DFT results

r2SCAN+rVV10 predicts that GaN, layered hexagonal, buckling suppressed by constraint, Y dopant on 16.7% of cation sites (epitaxial constraint: wurtzite-phase (0001), biaxial strain +2%, single quasirandom configuration, Ga40Y8N48) (remark: not checked against measurements) has a ΔE relative to the wurtzite film of 361.0 meV per formula unit.